DFT results

SrIr2O6 (space group P-31m) by DFT (PBEsol) -> computed band gap 0.0 eV
MnPt7Si2 (manganese platinum silicide) (space group I4/mmm) by PET-OMat-S (machine-learned potential) -> energy of formation -0.6 eV/atom
caesium dichlorobromide (CsBrCl2) (space group P6_3/mmc) by TASK (remark: doubtful) -> hole mass (harmonic mean over directions) 2.858 m_e
PuSn (space group Fm-3m) by DFT-LDA (remark: not the ground state) -> energy of formation 0.1 eV/atom